Calculations on the H–W complex (Hᵢ–W_Hf) in HfZrO₄ in No. 7 (polar orthorhombic phase, Hf and Zr in alternate (001) planes, charge -1, spin 1, about C1 symmetry, nucleus: Zr with 7 O at 2.04 to 2.26 Å, 3.41 Å from the atom with the most spin) with r²SCAN on HSE06 geometries (remark: hardly checked against measurements for such a metal; the isotropic part lacks core polarization; in a test radical the isotropic part was over 25% off the all-electron value) yield a ⁹¹Zr anisotropic hyperfine coupling constant b (A∥ = a + 2b) of -0.39 MHz.
Calculations on the vacancy–Cl complex (VO–ClO) in baddeleyite (ZrO₂) (charge 0, spin 1/2, on the O site with 3 Zr at a mean 2.09 Å and the O site with 3 Zr at a mean 2.09 Å, about C1 symmetry, nucleus: Zr with 6 O at 2.03 to 2.32 Å and 1 Cl at 2.47 Å, 4.59 Å from the atom with the most spin) with HSE06 (remark: hardly checked against measurements for such a metal; the orbital term is left out, and may be large; the isotropic part lacks core polarization) yield a ⁹¹Zr anisotropic hyperfine coupling constant b (A∥ = a + 2b) of -0.69 MHz.